First-principles data

r2SCAN on HSE06 geometries gives a substitutional Co impurity in diamond (carbon) (charge -1, spin 1, about C3v symmetry, nucleus: C with 3 C at 1.49 to 1.52 Å and 1 Co at 1.76 Å, 1.76 Å from the atom with the most spin, mean of 3 alike) (remark: in a test radical the isotropic part was over 25% off the all-electron value) an isotropic ¹³C hyperfine coupling constant of 8.01 MHz and an axial component b of the carbon-13 hyperfine tensor (A∥ = a + 2b) of 10.9 MHz.
r2SCAN on HSE06 geometries gives substitutional Mg on the Si site complexed with substitutional Sc on the Si site in 4H-silicon carbide (4H polytype, charge +1, spin 2, on the hexagonal site of Si and the quasi-cubic site of Si, about Cs symmetry, nucleus: C with 4 Si at 1.87 to 1.90 Å, 2.8 Å from the atom with the most spin, mean of 2 alike) (remark: the ground state is unsure; in a test radical the isotropic part was over 25% off the all-electron value) an isotropic ¹³C hyperfine coupling constant of 5.13 MHz and an axial component b of the carbon-13 hyperfine tensor (A∥ = a + 2b) of 1.85 MHz.